thallium nickelate [Pnma] was studied in r²SCAN+U, where its interband imaginary permittivity ε″ at 3 eV equals 4.8 and its interband imaginary permittivity ε″ at 5 eV equals 5.4.

Within r²SCAN+rVV10, Cs2LiP [Cmcm] is found to have an E(VB) − E(VB−1) of 0.04 eV.